Calculated properties

Nb2W2VC5 [P3m1] was studied in r2SCAN, where its ΔH_f equals -0.2 eV atom⁻¹. PbZnTe₂ [P4̄m2] was studied in r2SCAN, where its ΔH_f equals -0.4 eV atom⁻¹. Within WC, PtSeO₄ [I4̄] (remark: doubtful: it includes the strain energy of another functional's geometry) is found to have a ΔH_f of -0.4 eV atom⁻¹. ZrIr₅P [P4/mmm] was studied in r2SCAN, where its ΔH_f equals -0.7 eV atom⁻¹.